Calculated properties

DFT-PBE run on Al2NP (P3m1) finished: cell length a = 3.486 Å, c lattice constant = 5.796 Å, D_calc = 2.694 g/cc, average nearest-neighbor distance = 2.037 Å